Calculated properties

* Sc2InN3 (Immm): DFT-PBE incompressibility 184 GPa
* cubic BiGaO3: MACE-MPA-0+D3(BJ) (machine-learned potential) incompressibility 192 GPa
* AlB2N2P (#8): DFT (LDA) incompressibility 90 GPa
* RuPt2NiSi4 (#6): MACE-MPA-0 (machine-learned potential) incompressibility 180 GPa
* Pb2HfTiO6 (#99): DFT-PBEsol incompressibility 130 GPa
* Sc2AlBiO6 (#146): MACE-MPA-0 (machine-learned potential) incompressibility 155 GPa
* Mn2NiGaAl4 (#47): PET-OMat-S (machine-learned potential) incompressibility 116 GPa
* InN: DFT-PBE incompressibility 121 GPa; vs measured: bulk modulus = 125 GPa (wurtzite, X-ray diffraction)
* ordered Ga0.5Al0.5P (#115): DFT-PBEsol incompressibility 86 GPa
* In2AlSbAs2 (#119): DFT-PBE incompressibility 49 GPa
* Tl2Al2SO3 (#166): SevenNet-0 (machine-learned potential) incompressibility 69 GPa
* Cs2BiSbTe4 (#12): DFT-PBEsol incompressibility 28 GPa
* TaSbO5 (#26): DFT-PBEsol incompressibility 163 GPa
* Co5Pt3Ni2 (#123): PET-OMat-S (machine-learned potential) incompressibility 122 GPa
* ScTaIr6B (#216): MACE-MPA-0 (machine-learned potential) incompressibility 319 GPa
* CdZnGa4O8 (#216): DFT-PBEsol incompressibility 178 GPa
* SnWO5 (Cm): DFT-PBEsol incompressibility 132 GPa
* PbSe (P63/mmc): vdW-DF-cx incompressibility 51 GPa; vs measured: PbSe (Fm-3m): bulk modulus = 48.5 GPa
* Sn3S5Se (#156): PBE+D3(BJ) incompressibility 35 GPa
* ordered Si0.5Ge0.5 (#187): DFT-PBEsol incompressibility 81 GPa
* Hf2TiC2O (#139): SevenNet-0 (machine-learned potential) incompressibility 232 GPa
* Ti12Cd2TlSn (P-6m2): MACE-MPA-0 (machine-learned potential) incompressibility 110 GPa
* pyrite-type RuO2: DFT (LDA) incompressibility 339 GPa; vs measured: bulk modulus = 399 GPa (cubic Pa-3)
* ordered Sn0.75Si0.25C (#215): DFT-PBE incompressibility 143 GPa
* cubic Laves phase ZrFe2: DFT-PBEsol incompressibility 175 GPa; vs measured: bulk modulus = 148.2 GPa (C15, 0.9% porosity, ultrasonic velocities)
* NiPt (#221): EAM (force field) (remark: doubtful: the cell is unstable against strain in DFT) incompressibility 207 GPa
* In3PSb2 (#44): PET-OMat-S (machine-learned potential) incompressibility 43 GPa
* Ba3ZrSn2O9 (#65): rigid-ion Morse (force field) incompressibility 162 GPa
* Sr2TaSnO6 (Fm-3m): MACE-MPA-0 (machine-learned potential) incompressibility 112 GPa
* Ga2AlPAs2 (#156): DFT (LDA) incompressibility 79 GPa
* tau-MnAl (#123): DFT (LDA) incompressibility 155 GPa
* VCo4Ni3Si4 (#6): PET-OMat-S (machine-learned potential) incompressibility 201 GPa